1. Bi2MgPtO6 [P21/c]: DFT-r2SCAN computed smallest direct band-gap energy Eg,dir 1.98 eV, computed band gap with SOC 1.70 eV
2. tetragonal CsEuI3 [P4/mbm]: DFT-HSE06 computed smallest direct band-gap energy Eg,dir 3.50 eV, computed band gap with SOC 3.16 eV
3. triclinic C14H10BrN3O3 [P1]: DFT-HSE06 computed smallest direct band-gap energy Eg,dir 3.20 eV, computed band gap with SOC 3.05 eV
4. C11H12Cl2N6O [P-1]: DFT-HSE06 computed smallest direct band-gap energy Eg,dir 4.04 eV, computed band gap with SOC 3.96 eV
5. Cu3Mo2O8(OH)2 [P21/c]: DFT-r2SCAN computed smallest direct band-gap energy Eg,dir 1.25 eV
6. orthorhombic CuPdPt2O6 [Cmmm]: DFT-HSE06 computed smallest direct band-gap energy Eg,dir 1.74 eV
7. tetragonal Rb2CuAuBr6 [I4/mmm]: r2SCAN+rVV10 computed smallest direct band-gap energy Eg,dir 0.35 eV, computed band gap with SOC 0.31 eV
8. orthorhombic CsOH·2H2O [Pca2_1]: DFT-HSE06 computed smallest direct band-gap energy Eg,dir 6.45 eV, computed band gap with SOC 6.43 eV
9. cubic Pu(BH4)3 [Fm-3c]: DFT-HSE06 computed smallest direct band-gap energy Eg,dir 3.20 eV
10. rhombohedral B6C [R-3m]: DFT-HSE06 computed smallest direct band-gap energy Eg,dir 0.17 eV, computed band gap with SOC 0.13 eV, computed direct band gap with SOC 0.17 eV
11. C9H6N2O [P-1]: DFT-HSE06 computed smallest direct band-gap energy Eg,dir 4.30 eV, computed band gap with SOC 4.26 eV
12. CsCuF6 [R-3m]: DFT-r2SCAN computed smallest direct band-gap energy Eg,dir 1.18 eV
13. Yb-124 (Ba2YbCu4O8): DFT-HSE06 computed smallest direct band-gap energy Eg,dir 0.15 eV
14. tetragonal Ca3SnS4 [P4/mmm]: DFT-HSE06 computed smallest direct band-gap energy Eg,dir 0.75 eV, computed band gap with SOC 0.69 eV, computed direct band gap with SOC 0.70 eV
15. tetragonal Zr2FePdBi2 [I-42d]: DFT-HSE06 computed smallest direct band-gap energy Eg,dir 1.28 eV, computed band gap with SOC 0.99 eV, computed direct band gap with SOC 1.24 eV
16. 51R-SiC: GW (G0W0@r2SCAN) computed smallest direct band-gap energy Eg,dir 4.47 eV, quasiparticle renormalization factor Z at the VBM 0.80, quasiparticle residue at the bottom of the conduction band 0.83; vs experiment: SiC (cubic, F-43m): smallest direct gap 6.0 eV (300 K)